Computed values

monolayer of MoS2, then modified (S replaced by F: 1.4 per nm²), recoil ejection of MoF from the surface, kick along the outward normal to the group MoF as a whole with ligands that it shared with its neighbours, which has 5 Mo-S and 2 F-Mo bonds to the surface and whose Mo lies 1.58 Å below the highest atom, 1.40 nm² cell at 0 K | r2SCAN | mean molybdenum-sulfur bond length to the surface before the kick: 2.40 Å | mean fluorine-molybdenum bond length to the surface before the kick: 2.38 Å | intragroup Mo-F bond length before the kick: 2.16 Å | total Bader charge of the group before recoil: 0.52 e | initial Bader charge of the Mo recoil atom: 1.21 e | pre-recoil average Bader net charge of the molybdenum atoms bonded to it: 1.18 e